Computed values

crystal & case & method & remark & elastic constant C11 [GPa] & elastic constant C22 [GPa] & elastic constant C33 [GPa] & elastic constant C23 [GPa] & elastic constant C13 [GPa] & elastic constant C12 [GPa] \\
\hline
Gd-substituted polar orthorhombic HfO$_2$ with Gd on 12.5% of cation sites and 3.12% of the O sites vacant to compensate it & (111)-oriented film, ε = -2% (biaxial), one Hf$_{28}$Gd$_4$O$_{62}$ special quasirandom structure, monodomain, x1 along the long cell axis, x3 along P referenced to fluorite & GGA-PBEsol & not checked against measurements & 373 & 384 & 384 & 142 & 138 & 161 \\